Computed values

* cubic Si7C in #215, Ge_Si (next to 1 C), sublattice concentration 1/28: LDA near-Fermi-level density of states (DOS, window half-width ≈ 0.4 eV) 0.079 states/eV per atom
* tetragonal ZrMoTe8 in #89: PBE near-Fermi-level density of states (DOS, window half-width ≈ 0.4 eV) 0.353 states/eV per atom